Calculations on KCo2SbAs (#107) with PBEsol (remark: without LO-TO splitting) yield a highest Γ-point phonon frequency of 317 1/cm.

With PET-OMat-S (machine-learned potential), we obtain for Ta2NbC3 (P-3m1) (remark: without LO-TO splitting) a highest Γ-point phonon frequency of 622 1/cm.

Calculations on PbSnSSe (#160) with PET-OMAD-S (machine-learned potential) (remark: without LO-TO splitting) yield a highest Γ-point phonon frequency of 183 1/cm.

Calculations on TaNbN2 (#164) with PET-OMAD-S (machine-learned potential) (remark: without LO-TO splitting) yield a highest Γ-point phonon frequency of 518 1/cm.